Calculations on a Ru atom (bonded to H and 10 C) of intact adsorbed (benzene)(1,3-cyclohexadiene)ruthenium on dried amorphous SiO2, with strained, exposed Si and 1.4 free OH per nm² (coverage 0.69 per nm²) with r²SCAN ΔSCF on r²SCAN+rVV10 geometries (remark: not checked against measurements; one small patch, and a learned potential made the glass; the surface is metastable, as it has a lower form; less sure for a transition metal in a compound) yield a core-level Ru 3d5/2 binding-energy shift (relative to Ru bonded to 10 C in gaseous Ru(C6H6)(chd)) of 2.47 eV, an initial-state part of the Ru 3d5/2 shift (relative to Ru bonded to 10 C in gaseous Ru(C6H6)(chd)) of 3.02 eV and a final-state (screening) part of the Ru 3d5/2 shift (relative to Ru bonded to 10 C in gaseous Ru(C6H6)(chd)) of -0.55 eV. With PBEsol ΔSCF on r²SCAN+rVV10 geometries, we obtain for a Ru atom (in a molecule with no bond to the surface; bonded to 7 C) of intact adsorbed tricarbonyl(1,3-cyclohexadiene)ruthenium on hydroxylated α-Al2O3(0001), with 15.3 bridging OH per nm² (coverage 0.73 per nm²) (remark: not checked against measurements; less sure for a transition metal in a compound) a core-level Ru 3d5/2 binding-energy shift (relative to Ru bonded to 7 C in gaseous Ru(chd)(CO)3) of -0.88 eV.